Calculated properties

When diffusion of Pt along the coincidence interface between Rh(111) and Ti-terminated TiN(111) (16:13 coincidence cell, rotation angle 13.9°, TiN strained by -0.4% and -0.4%) is calculated with RPBE (remark: the same calculation in r2SCAN missed its lab check; an idealized interface; metastable, as the host can rebuild around the defect), the migration barrier of the pair of substitutional Pt and a vacancy on Rh sites (along [-101]) is 1.73 eV and the migration barrier of the pair of substitutional Pt and a vacancy on Rh sites (along [1-21]) is 1.73 eV.